At the PBEsol level, Al3Fe4V [P4/mmm, #123] shows a lattice parameter along the a axis of 2.833 angstrom and a unit-cell edge length c of 11.37 angstrom. According to TASK, CuInPdRh [F-43m, #216] has an average DOS within approximately ±0.4 eV of the Fermi level of 0.267 states/eV per atom. At the LDA level, the (101) face of Au2In [I4/mcm, #140] (9.1 Å film) (remark: doubtful: it includes the strain energy of another functional's geometry) shows an E_surf of 1.12 J/m2. According to HSE06, the (110) surface of Ta4MoCr [P4/mmm] (8.9 Å film) has a calculated band-gap energy of 0.00 eV. At the PBEsol level, substitutional Ga on the Hg site in AgCuGeHgSe4 [I-4, #82] (1 in 4) shows an energy of substitution of -0.31 eV. According to PET-OMat-S (machine-learned potential), AgNi3Sn3 [Cm, #8] has a lowest optical-branch frequency at the BZ center (negative for an imaginary mode) of 69.52 cm-1. At the HSE06 level, substitutional Ga on the Al site (site 4 of 4) in Al8CaMg3 [P3m1, #156] (1 in 24) shows an average DOS within approximately ±0.4 eV of the Fermi level of 0.376 states/eV per atom. At the HSE06 level, a neutral missing Pd atom in AuPd2Si4 [R-3m, #166] (28-atom cell, from the pure elements) (remark: doubtful: it includes the strain energy of another functional's geometry) shows an E_f of 2.03 eV. According to HSE06, Cu3NiO4 [Fmmm, #69] has a maximum local spin moment of 0.737 μB and an E_mix (ref. CuO and NiO, both P42/mmc) of -240.1 meV per atom. According to PBEsol, the (001) face of CoCu3Sn6 [P21/c, #14] (13.7 Å film) has a vacuum work function of 4.32 eV. At the r2SCAN level, a thin film exposing the (100) face of CuO2Sr (about 9 Å thick) shows an average DOS within approximately ±0.2 eV of the Fermi level of 0.262 states/eV per atom. At the SevenNet-l3i5 (machine-learned potential) level, the (11-20) face of AsC2SiTi4 [P-6m2, #187] (4.6 Å film) shows an E_surf of 2.17 J/m2. According to PBEsol, Cu3In [P63/mmc, #194] has a reflectivity at 589 nm of 70.43 %, a real refractive index (589 nm) of 0.788, a 589 nm extinction coefficient of 2.731, a real refractive index (193 nm) of 1.063 and a 193 nm extinction coefficient of 1.864. At the PBEsol level, the (11-20) face of Al2CaPd4Y [P-6m2, #187] (8.6 Å film) shows a vacuum work function of 3.84 eV. At the HSE06 level, the (100) surface of K2MgGeS4 [C2] (3.5 Å film) shows an ionisation energy of 6.16 eV. At the rVV10 level, Cl substituting for Se (site 5 of 7) in Hf2Ta2Se7Te [Pm] (1 in 14) shows an energy of substitution of -0.73 eV. According to HISS, LaIrPtGa2 [Cmme] has an average DOS within approximately ±0.4 eV of the Fermi level of 0.370 states/eV per atom. According to rev-vdW-DF2, the (110) face of BrClPb [Pnma, #62] (5.9 Å film) has an ionisation energy of 6.83 eV. At the HSE06 level, the (110) surface of Cs2KIrF6 [Fm-3m] (6.4 Å film) shows a calculated Eg (direct) of 3.396 eV. According to HISS, the (110) face of AlCoFe2 [F-43m, #216] (6.0 Å film) has a calculated band-gap energy of 0.00 eV. At the EV93 level, CIrV2 [R3m, #160] shows an average DOS within approximately ±0.2 eV of the Fermi level of 0.570 states/eV per atom and an average Fermi velocity of 2.982 10⁵ m/s. At the PBEsol+D3 level, AgCu9 [P4/m] shows a calculated band-gap energy of 0.00 eV. According to HSE06+D3(BJ), a two-dimensional crystal of Se8Sn2TaZr [P2/m, #10] (2 layers) (remark: doubtful: the cells may differ in a second way, such as a distortion that only some of them made, so their differences needn't come from the stated change) has a vacuum work function of 5.53 eV. At the r2SCAN level, the neutral In self-interstitial in In3PSb2 [P-3m1, #164] (24-atom cell) shows an average DOS within approximately ±0.4 eV of the Fermi level of 0.395 states/eV per atom.